Calculated properties

According to r²SCAN, barium silver silicide (BaAg3Si) (space group P4/nmm) has an electrons per atom (filled shells, Ba 5p) of 6.0, a band centre from the Fermi level (filled shells, Ba 5p) of -14.12 eV, an electrons per atom (filled shells, Ag 4d) of 9.8, a band centre from the Fermi level (filled shells, Ag 4d) of -5.34 eV, an electrons per atom (filled shells, Si 3p) of 3.6 and a band centre from the Fermi level (filled shells, Si 3p) of -2.91 eV.
According to r²SCAN+U+rVV10, potassium cadmium cobalt chloride (KCdCoCl5) (space group C2/c) has an electrons per atom (filled shells, Cl 3p) of 5.7 and a band centre from the valence band top (filled shells, Cl 3p) of -1.66 eV.
At the r²SCAN level, Nb12ZnIn3 (space group Pmmm) shows an electrons per atom (filled shells, In 5p) of 2.3 and a band centre from the Fermi level (filled shells, In 5p) of -2.65 eV.
At the r²SCAN level, Hf3In (space group I4/mmm) shows an electrons per atom (filled shells, Hf 5d) of 3.0, a band centre from the Fermi level (filled shells, Hf 5d) of -1.53 eV, an electrons per atom (filled shells, In 5s) of 1.1, a band centre from the Fermi level (filled shells, In 5s) of -6.41 eV, an electrons per atom (filled shells, In 5p) of 2.5 and a band centre from the Fermi level (filled shells, In 5p) of -2.64 eV.
At the r²SCAN level, Rb3Ge2TaO8 (space group P-3m1) shows an electrons per atom (filled shells, Rb 4p) of 6.0, a band centre from the valence band top (filled shells, Rb 4p) of -9.40 eV, an electrons per atom (filled shells, Ge 4s) of 0.5, a band centre from the valence band top (filled shells, Ge 4s) of -7.38 eV, an electrons per atom (filled shells, Ge 4p) of 1.0 and a band centre from the valence band top (filled shells, Ge 4p) of -4.04 eV.
At the r²SCAN level, holmium copper germanide (HoCu2Ge2) (space group I4/mmm) shows an electrons per atom (filled shells, Ge 4p) of 3.3 and a band centre from the Fermi level (filled shells, Ge 4p) of -3.70 eV.
According to r²SCAN+U, rubidium copper mercury fluoride (Rb3Cu2HgF9) (space group C2) has an electrons per atom (filled shells, F 2p) of 5.8 and a band centre from the valence band top (filled shells, F 2p) of -2.77 eV.
According to r²SCAN+rVV10, C10H10N4OS (space group P-1) has an electrons per atom (filled shells, C 2p) of 2.7, a band centre from the valence band top (filled shells, C 2p) of -5.51 eV, an electrons per atom (filled shells, H 1s) of 0.6, a band centre from the valence band top (filled shells, H 1s) of -6.48 eV, an electrons per atom (filled shells, O 2p) of 4.6 and a band centre from the valence band top (filled shells, O 2p) of -5.28 eV.
According to r²SCAN+U, cobalt uranium oxide (CoU2O6) (space group P321) has an electrons per atom (filled shells, Co 3d) of 7.1, a band centre from the valence band top (filled shells, Co 3d) of -2.85 eV, an electrons per atom (filled shells, U 6d) of 1.5, a band centre from the valence band top (filled shells, U 6d) of -4.10 eV, an electrons per atom (filled shells, U 5f) of 2.5 and a band centre from the valence band top (filled shells, U 5f) of -1.54 eV.
According to r²SCAN, ScMn2BC (space group Cmcm) has an electrons per atom (filled shells, Sc 3d) of 1.8, an electrons per atom (filled shells, Mn 3d) of 5.8, a band centre from the Fermi level (filled shells, Mn 3d) of -2.63 eV, an electrons per atom (filled shells, B 2p) of 2.7, a band centre from the Fermi level (filled shells, B 2p) of -3.42 eV and an electrons per atom (filled shells, C 2p) of 3.4.
At the r²SCAN level, Ru2HfIn intermetallic (space group P4/mmm) shows an electrons per atom (filled shells, Ru 4d) of 7.5, a band centre from the Fermi level (filled shells, Ru 4d) of -1.97 eV, an electrons per atom (filled shells, Hf 5d) of 2.8, a band centre from the Fermi level (filled shells, Hf 5d) of -2.68 eV, an electrons per atom (filled shells, In 5s) of 1.0 and a band centre from the Fermi level (filled shells, In 5s) of -6.63 eV.
According to r²SCAN, zirconium titanium palladium oxide (ZrTi2PdO) (space group I4/mcm) has an electrons per atom (filled shells, Zr 4d) of 3.0, a band centre from the Fermi level (filled shells, Zr 4d) of -2.47 eV, an electrons per atom (filled shells, Ti 3d) of 2.8, a band centre from the Fermi level (filled shells, Ti 3d) of -1.79 eV, an electrons per atom (filled shells, Pd 4d) of 9.1 and a band centre from the Fermi level (filled shells, Pd 4d) of -4.05 eV.
According to r²SCAN, La2PtCu3Ga4 intermetallic (space group P-4m2) has an electrons per atom (filled shells, La 5d) of 2.2, a band centre from the Fermi level (filled shells, La 5d) of -2.44 eV, an electrons per atom (filled shells, La 4f) of 0.2, a band centre from the Fermi level (filled shells, La 4f) of -1.82 eV, an electrons per atom (filled shells, Pt 5d) of 8.9 and a band centre from the Fermi level (filled shells, Pt 5d) of -3.51 eV.
According to r²SCAN+rVV10, lead sulfide (Pb6S5) (space group C2/m) has an electrons per atom (filled shells, Pb 6s) of 1.9, a band centre from the Fermi level (filled shells, Pb 6s) of -8.28 eV, an electrons per atom (filled shells, Pb 6p) of 1.6, an electrons per atom (filled shells, S 3p) of 4.6 and a band centre from the Fermi level (filled shells, S 3p) of -3.58 eV.
At the r²SCAN level, Ga4Sb2O9 (space group Pbam) shows an electrons per atom (filled shells, Sb 5p) of 1.5, a band centre from the valence band top (filled shells, Sb 5p) of -3.36 eV, an electrons per atom (filled shells, O 2p) of 5.0 and a band centre from the valence band top (filled shells, O 2p) of -2.94 eV.
At the r²SCAN+rVV10 level, C26H24Cl2FeN8O10S2 (space group P-1) shows an electrons per atom (filled shells, N 2p) of 3.3, a band centre from the valence band top (filled shells, N 2p) of -5.27 eV, an electrons per atom (filled shells, H 1s) of 0.6, a band centre from the valence band top (filled shells, H 1s) of -6.44 eV, an electrons per atom (filled shells, S 3p) of 3.7 and a band centre from the valence band top (filled shells, S 3p) of -5.00 eV.
At the r²SCAN level, Rb2Cd(CO3)2 (space group R-3m) shows an electrons per atom (filled shells, Rb 4p) of 6.0, a band centre from the valence band top (filled shells, Rb 4p) of -9.24 eV, an electrons per atom (filled shells, Cd 4d) of 10, a band centre from the valence band top (filled shells, Cd 4d) of -6.70 eV, an electrons per atom (filled shells, C 2p) of 1.4 and a band centre from the valence band top (filled shells, C 2p) of -5.93 eV.
According to r²SCAN+rVV10, C4H14CdCl2N2O5S (space group P21) has an electrons per atom (filled shells, C 2p) of 2.9, a band centre from the valence band top (filled shells, C 2p) of -4.82 eV, an electrons per atom (filled shells, O 2p) of 4.9, a band centre from the valence band top (filled shells, O 2p) of -2.70 eV, an electrons per atom (filled shells, S 3p) of 1.2 and a band centre from the valence band top (filled shells, S 3p) of -5.71 eV.
At the r²SCAN level, europium silicide (EuSi2) (space group P6/mmm) shows an electrons per atom (filled shells, Eu 5d) of 2.0, a band centre from the Fermi level (filled shells, Eu 5d) of -3.18 eV, an electrons per atom (filled shells, Eu 4f) of 6.8, a band centre from the Fermi level (filled shells, Eu 4f) of -0.66 eV, an electrons per atom (filled shells, Si 3p) of 2.8 and a band centre from the Fermi level (filled shells, Si 3p) of -4.10 eV.
According to r²SCAN, MgZr3Co2 intermetallic (space group P4/mmm) has an electrons per atom (filled shells, Zr 4d) of 3.3, a band centre from the Fermi level (filled shells, Zr 4d) of -1.97 eV, an electrons per atom (filled shells, Co 3d) of 7.7 and a band centre from the Fermi level (filled shells, Co 3d) of -2.49 eV.
At the r²SCAN level, YPt2In2 intermetallic (space group P-3m1) shows an electrons per atom (filled shells, Y 4d) of 2.0, a band centre from the Fermi level (filled shells, Y 4d) of -3.10 eV, an electrons per atom (filled shells, Pt 5d) of 9.0, a band centre from the Fermi level (filled shells, Pt 5d) of -3.36 eV, an electrons per atom (filled shells, In 5s) of 1.1 and a band centre from the Fermi level (filled shells, In 5s) of -5.98 eV.
At the r²SCAN+rVV10 level, Cs4Mg3Cl10 (space group I4/mmm) shows an electrons per atom (filled shells, Cs 5p) of 6.0, a band centre from the valence band top (filled shells, Cs 5p) of -5.79 eV, an electrons per atom (filled shells, Cl 3p) of 5.8 and a band centre from the valence band top (filled shells, Cl 3p) of -1.22 eV.
At the r²SCAN level, TmHO (space group F-43m) shows an electrons per atom (filled shells, Tm 5d) of 1.4, a band centre from the valence band top (filled shells, Tm 5d) of -2.73 eV, an electrons per atom (filled shells, O 2p) of 4.9, a band centre from the valence band top (filled shells, O 2p) of -2.50 eV, an electrons per atom (filled shells, H 1s) of 1.2 and a band centre from the valence band top (filled shells, H 1s) of -1.98 eV.
At the r²SCAN level, WMoNi14 intermetallic (space group P4/mmm) shows an electrons per atom (filled shells, W 5d) of 5.0, a band centre from the Fermi level (filled shells, W 5d) of -3.96 eV, an electrons per atom (filled shells, Mo 4d) of 5.4, a band centre from the Fermi level (filled shells, Mo 4d) of -3.74 eV, an electrons per atom (filled shells, Ni 3d) of 8.8 and a band centre from the Fermi level (filled shells, Ni 3d) of -2.19 eV.